1. silanol-terminated SiO2(101) in the α-cristobalite structure, αOH = 4.9 OH/nm² (single silanols only), reaction O-SiH(NMe2)2* → O-SiH(NMeCH2)* + HNMe2 (hydrogen transfer between ligands; following O-H* + SiH(NMe2)3 → O-SiH(NMe2)2* + HNMe2; the grafted Si is bonded to one O of the surface), 1.63 nm² cell: r2SCAN+rVV10 (remark: not checked against measurements; a lower path may exist) E_act 2.59 eV
2. Si(111):H with one H bonded to each outermost Si, reaction Si-H* + SiMe3(NMe2) → Si-SiMe3* + HNMe2 (ligand exchange on a hydrogen-ended surface), 1.15 nm² cell: r2SCAN+rVV10 (remark: not checked against measurements) transition-state energy relative to the adsorbed state 1.46 eV, apparent activation energy (TS relative to the separated reactants) 1.08 eV, reverse barrier from the adsorbed products 1.23 eV, maximum uphill energy along the full pathway through desorption, from any state to any later one 1.46 eV